First-principles data

| formula | system | method | remark | ¹⁷O quadrupole coupling constant (C_Q) [MHz] | quadrupolar asymmetry parameter ηQ |
|---|---|---|---|---|---|
| amorphous InGaZnO4 (cooled at 3 K/ps) | O atom (neighbours Ga at 1.86 Å (which has 4 O), Ga at 1.98 Å (5 O), In at 2.23 Å (5 O), In at 2.26 Å (5 O); 2.31 Å from the defect) at an O vacancy holding one H (charge +1; as H on metal; the missing O was bonded to 3 In; nearest metals In at 1.9 Å, In at 2.2 Å, In at 2.3 Å, Ga at 2.9 Å and Ga at 3.5 Å) | r²SCAN | such values missed their lab check; a learned potential made the glass | -1.83 | 0.39 |